Simulation summary

compound, space group, method, result
Ba4Ti3SnO12, Cm, r²SCAN+rVV10, calculated E_gap 2.74 eV
Li2AgB, P-3m1, r2SCAN, "logarithmic average phonon frequency ω_log in r2SCAN 26.6 meV; clean-limit London penetration depth (r2SCAN) 40 nm; r2SCAN superconducting coherence length in the clean limit 1784 nm; spread of SC gap Δ(k) over the FS, r2SCAN 406 %; twice the first moment of the Eliashberg function α²F(ω) in r2SCAN 1076 meV²"
PtAlO2, P6_3/mmc, r2SCAN, ρ 10.18 g/cm^3; decomposition energy ΔE_d (compound minus competing phases) -7 meV/atom; cohesion energy 5.94 eV atom⁻¹; electronic DOS g(E_F) 0.12 per eV per atom
hexagonal ErGaO3, -, r2SCAN, average volume per atom 12.0 Å³ per atom
GaSbO4, I4_1md, HSE06, calculated E_gap 2.94 eV
YbNiH3, Pm-3m, r2SCAN, ΔE_f -0.55 eV atom⁻¹
BaY2Bi4Te2, P4mm, "r²SCAN, from the optical spectrum", Drude plasma energy ħω_p 4.29 eV
ScTi2Os3, P4/mmm, r2SCAN, average volume per atom 15.2 Å³ per atom